Task: estimate the r2SCAN+U result for LiTiVO₄ (Imma).
Answer: magnetic moment per atom 0.00 Bohr magnetons per atom

Task: estimate the PBEsol result for isoferroplatinum (FePt₃).
Answer: magnetic moment per atom 0.00 Bohr magnetons per atom
As measured, FePt3 (disordered, Fm-3m) has a saturation moment per atom of 1 μB (disordered by plastic deformation, 24.9 at.% Fe).

Q: What does r2SCAN give for Sr₃Cu₂O₆ (I4/mmm)?
A: The magnetic moment per atom is 0.00 Bohr magnetons per atom.

Q: What does r2SCAN give for Zr7Pt3 (P63mc)?
A: The magnetic moment per atom is 0.00 Bohr magnetons per atom.

Task: estimate the r2SCAN+rVV10 result for BaRhAs2 (Cmcm).
Answer: magnetic moment per atom 0.00 Bohr magnetons per atom

Q: What does r2SCAN give for alpha-thorium dicarbide?
A: The magnetic moment per atom is 0.00 Bohr magnetons per atom.

Q: What does r2SCAN+rVV10 give for Ba₂SnSb₃ (Pnma)?
A: The magnetic moment per atom is 0.00 Bohr magnetons per atom.

Q: What does r2SCAN give for TcIr (P-6m2)?
A: The magnetic moment per atom is 0.00 Bohr magnetons per atom.